Crystal; System; Theory; Remark; Core-level C 1s binding-energy shift (relative to C bonded to H and 2 C in gaseous Hthd) [eV]
hydroxylated m-HfO2(-111) with terminal and bridging OH coverages of 2.3 and 2.3 nm⁻²; "C atom (in C11H19O2; bonded to H and 2 C) of reacted 2,2,6,6-tetramethyl-3,5-heptanedione (enol) (split into C11H19O2 (on Hf) and H (on O)), coverage 0.57 × 10¹⁴ cm⁻²"; HSE06 ΔSCF on r²SCAN+rVV10 geometries; "not checked against measurements; other products may be lower"; -0.44